{"formula": "(100)-oriented triclinic Ag1 F12 Sb2 surface", "sg": "P-1", "case": "terminated by F over 2 F", "xc": "r2SCAN+rVV10", "displacement of surface fluorine atoms away from the middle of the slab [Å]": 0.04}
{"formula": "(001)-oriented orthorhombic O4 Sr1 Y2 surface", "sg": "Cmcm", "case": "terminated by O over Y, from the bulk band edges", "xc": "HSE06", "VBM depth below vacuum [eV]": 6.15}
{"formula": "perovskite SrHfS3", "sg": "Pnma", "case": "neutral Sr vacancy, Sr-rich", "xc": "r2SCAN", "change in total magnetic moment [μ_B]": 0.0}
{"formula": "orthorhombic Br1 O4 Y3", "sg": "Cmcm", "case": "vacant bromine site (VBr)", "xc": "r2SCAN with HSE06 band edges", "ZPL for capture of a valence-band hole (initial charge state 0) [eV]": 4.16, "Franck-Condon shift dFC for capture of a hole by a center of charge 0 [eV]": 0.73, "average phonon energy for hole capture in charge state 0 [meV]": 48, "lower-bound Huang-Rhys factor for capture of a hole by the defect with charge 0": 15.4, "classical activation energy for non-radiative capture of a hole by the defect with charge 0 [eV]": 4.02, "emission peak energy for radiative hole capture in charge state 0 [eV]": 3.43}
{"formula": "(111)-oriented cubic Cu1 Ga1 Rh2 surface", "sg": "Fm-3m", "case": "terminated by a half layer of Ga over Rh", "xc": "r2SCAN", "displacement of surface gallium atoms away from the middle of the slab [Å]": -0.24}
{"formula": "(110)-oriented cubic Fe4 Nb1 Ti1 surface", "sg": "F-43m", "case": "terminated by a half layer of Fe over TiNbFe2", "xc": "r2SCAN", "vacuum work function [eV]": 4.07}
{"formula": "tetragonal Ag1 Ga1 S4 Si1", "sg": "I-4", "case": "substitutional nickel impurity at the gallium site (NiGa)", "xc": "DD-RSH-CAM", "(1+/0) thermodynamic transition level above the valence band edge [eV]": 0.23, "(1+/0) thermodynamic transition level below the conduction band edge [eV]": 4.05, "(0/1-) thermodynamic transition level above the valence band edge [eV]": 0.58, "(0/1-) thermodynamic transition level below the conduction band edge [eV]": 3.69}
{"formula": "trigonal B1 Ba2 Br1 O3", "sg": "P-3m1", "case": "vacant oxygen site (VO)", "xc": "r2SCAN with HSE06 band edges", "remark": "further charges may be stable", "(2+/1+) thermodynamic transition level above the valence band edge [eV]": 2.62, "(2+/1+) thermodynamic transition level below the conduction band edge [eV]": 2.26, "(1+/0) thermodynamic transition level above the valence band edge [eV]": 3.27, "(1+/0) thermodynamic transition level below the conduction band edge [eV]": 1.61}
{"formula": "monoclinic Ba2BiSbO6", "case": "antimony on the bismuth site (SbBi), in the growth environment that most promotes this defect", "xc": "r2SCAN with HSE06 band edges", "remark": "further charges may be stable", "formation energy for EF in the middle of the band gap [eV]": 0.36}
{"formula": "CaCu3Ru4O12", "sg": "Im-3", "case": "(110) surface, ending in half a plane of O over 2 O and O and, on the other side, ending in half a plane of O over O", "xc": "r2SCAN", "mean surface excess energy per unit area [J m-2]": 1.64, "average isotropic surface stress (positive = tensile) [N/m]": 1.7}
{"formula": "tetragonal Cu1 F1 Sr1 Te1", "sg": "P4/nmm", "case": "copper on the strontium site (CuSr)", "xc": "r2SCAN with HSE06 band edges", "remark": "further charges may be stable", "(1-/3-) thermodynamic transition level above the valence band edge [eV]": 2.33, "(1-/3-) thermodynamic transition level below the conduction band edge [eV]": 0.21}
{"formula": "La4O4Se3", "sg": "Amm2", "case": "(010) surface, ending in 2 Se (out of La4O4Se3) over La4O4Se2 (out of La4O4Se3) and La4O4Se3, from the bulk band edges", "xc": "r2SCAN", "VBM depth below vacuum [eV]": 5.56}
{"formula": "tetragonal Al1 Cu1 Se4 Zn2", "sg": "I-42m", "case": "copper on the zinc site (CuZn)", "xc": "DD-RSH-CAM", "(1+/0) thermodynamic transition level above the valence band edge [eV]": 0.51, "(1+/0) thermodynamic transition level below the conduction band edge [eV]": 2.48, "(0/1-) thermodynamic transition level above the valence band edge [eV]": 1.40, "(0/1-) thermodynamic transition level below the conduction band edge [eV]": 1.59}
{"formula": "monoclinic Ga2O3", "case": "carbon–carbon complex (CO–CO)", "xc": "PBE0", "remark": "C_O–C_O(+4) may not be converged; the host may rearrange around C_O–C_O(+4)", "binding energy ((C_O–C_O)[4+] formed from C_O[0] + C_O[4+], energy cost of separating the pair) [eV]": 2.07}
{"formula": "Lu2GeO5", "sg": "P21/c", "case": "neutral O vacancy, site 4e at 0.4 0.68 0.49, O-rich", "xc": "r2SCAN", "formation energy without structural relaxation [eV]": 4.62, "change in total magnetic moment [μ_B]": 0.0}
{"formula": "orthorhombic La2 Rh3 Sn5", "sg": "Ibam", "case": "single molybdenum impurity atom", "xc": "r2SCAN", "remark": "it replaces Rh", "heat of solution ΔH_sol at the solubility limit [eV]": 1.16, "relaxation volume ΔV_rel [Å³ per solute atom]": 5.2, "impurity moment μ_imp [μ_B]": 1.2}